m-hafnium oxide, Rh(Hf) center, total spin moment of 1 μB in the 0 charge state and 0 μB in the -1 charge state | DFT-r2SCAN (remark: the host also self-traps holes; such energies were too low in their lab check) | vertical emission energy for radiative hole capture at charge state -1: 0.60 eV | vertical absorption energy for exciting a valence band electron to the defect at charge 0: 2.13 eV
hexagonal gallium nitride, Pt(i) center, total spin moment of 0 μB in the +4 charge state and 1 μB in the +3 charge state | DD-r²SCAN (remark: one charge is never the lowest (negative U); such values missed their lab check) | vertical emission energy for radiative capture of an electron by the defect in charge state +4: 2.36 eV | vertical absorption energy for exciting a valence band electron to the defect at charge +4: 1.33 eV
β-silicon nitride (space group P6_3/m), B(Si) center, total spin moment of 1 μB in the 0 charge state and 0 μB in the -1 charge state | DFT-HSE06 (remark: such energies were too low in their lab check) | vertical emission energy for radiative capture of an electron by the defect in charge state 0: 4.00 eV | vertical absorption energy for exciting a valence band electron to the defect at charge 0: 1.77 eV